ZrO2 in the antipolar orthorhombic phase, space group Pbca (No. 61), epitaxially strained to the (101) plane of the polar phase at -2% biaxial strain, in its own lowest-energy orientation
functional: r2SCAN+rVV10
mean net Bader charge of Zr: 2.69 e
mean net Bader charge of O: -1.34 e